compound & case & functional & remark & E_b to reach the tetragonal phase [meV per formula unit] \\
\hline
polar o-Hf0.5Zr0.5O2 with 3.12% of the cations replaced by Ba and 1.56% of the O sites left vacant as compensation & (111) film, -3% biaxial strain, Zr16Hf15BaO63 SQS cell, homogeneous polarization switching via the tetragonal phase & r2SCAN+rVV10 & not checked against measurements; the tetragonal structure is distorted; the reversed state isn't stable & 24.2 \\